DFT results

A surface N atom (bonded to 2 H and Si, and to Hf of the adsorbate; donating an H bond to N; 0.4 Å below the adsorbate-free surface's top heavy atom) beside the adsorbed product of the step N-H* + Hf(NEtMe)4 → N-Hf(NEtMe)3* + HNEtMe on (101) facet of SiO₂ in the α-cristobalite phase capped with 4.9 NH₂ per nm² (0.61 nm⁻² coverage) was studied in r2SCAN on r2SCAN+rVV10 geometries (remark: one of several forms of this termination; the surface is metastable, as it has a lower form; the product may have lower forms), where its Bader effective charge of nitrogen in the ground state equals -1.65 e and its final-state partial charge on N from Bader analysis, including the charge of the core hole equals -1.44 e.
Within r2SCAN on r2SCAN+rVV10 geometries, a surface O atom (bonded to 2 Hf, and to Hf of the adsorbate; 0.7 Å below the adsorbate-free surface's top heavy atom) beside the adsorbed product of the step O-Hf(NEtMe)3* + H2O → O-Hf(NEtMe)2(OH)* + HNEtMe (earlier: Hf(NEtMe)4 binds at O-H and loses NEtMe as HNEtMe) on hydroxylated monoclinic HfO₂ (001) facet with 7.6 μ-OH groups per nm² (0.95 nm⁻² coverage) (remark: the product may have lower forms) is found to have a Bader effective charge of oxygen in the ground state of -1.32 e and a final-state partial charge on O from Bader analysis, including the charge of the core hole of -0.80 e.
An O atom (bonded to 2 In, 1 Ga and 1 Zn; 3.75 Å from the defect) at an O vacancy (charge +2; the missing O was bonded to 3 In and 1 Ga; nearest metals Ga at 2.2 Å, In at 2.2 Å, In at 2.3 Å, In at 2.6 Å and Ga at 3.4 Å) in amorphous InGaZnO₄ was studied in DFT-r2SCAN (remark: such values missed their lab check; a learned potential made the glass), where its ¹⁷O quadrupolar coupling constant C_Q equals 3.57 MHz and its asymmetry parameter η of the electric field gradient tensor equals 0.40.
Within RPBE ΔSCF on r2SCAN+rVV10 geometries, a surface Ru atom (bonded to 9 Ru, and to S of the adsorbate; 0.1 Å above the adsorbate-free surface's top heavy atom; one of 2 alike) beside intact adsorbed H2S on pristine ruthenium (0001) substrate (0.99 nm⁻² coverage) (remark: at best metastable, as a reacted form is lower) is found to have a Ru 3d5/2 core-level binding energy (CLBE, Fermi-level reference, aligned to one measured peak) of 279.75 eV and a Ru 3d5/2 chemical shift referenced to the substrate's own Ru 3d5/2 line of -0.25 eV.
A Hᵢ-Se_Si pair in diamond cubic elemental silicon (charge 0, C3v symmetry, atom: the defect's H, with 1 Si as neighbours) was studied in DFT-r2SCAN, where its H − D isotopic difference in harmonic zero-point vibrational energy (ZPVE) equals 63 meV.